## YHf₂Co₃ (P4/mmm)
r2SCAN results
m(Y): -0.17 Bohr magnetons
m(Hf): -0.23 Bohr magnetons